Computed values

Q: What does r2SCAN+rVV10 give for a short-circuited W(110)/wurtzite Al0.67Sc0.33N(0001)/W(110) capacitor (8 cation planes thick, ordered alloy with zigzag chains of the rarer cation, bcc W strained to fit the film, abrupt single-domain model, with 2/3 N added for each outermost cation at its top interface, polarized toward the top interface, at the interface that the polarization points away from) (remark: not checked against measurements)?
A: The area-normalised count of contacts from film nitrogen to electrode tungsten is 18.1 per nm², the min. contact length (film N to electrode W) is 2.05 Å, the mean contact distance between the film's nitrogen and the electrode's tungsten atoms is 2.30 Å, the area-normalised count of contacts from film aluminum to electrode tungsten is 18.1 per nm², the min. contact length (film Al to electrode W) is 2.69 Å and the mean contact distance between the film's aluminum and the electrode's tungsten atoms is 3.05 Å.